InAlP2, P-4m2 phase, with 1.56% of P replaced by S (3.4 × 10^20 cm^-3), ordered-alloy model without spin-orbit coupling, periodic arrangement of neutral dopant atoms, undoped bulk r2SCAN cell dimensions / DFT-r2SCAN (remark: not checked against measurements) / E_C at 0.21 of ΓZ minus E_CBM (undoped host) 0.133 eV / doped-minus-undoped energy of the conduction valley at 0.21 of the way from Γ to Z relative to the conduction band edge -0.007 eV / energy of the R conduction valley above the CBM, undoped host 0.264 eV / Δ energy of the R conduction valley above the CBM, doped vs. undoped 0.000 eV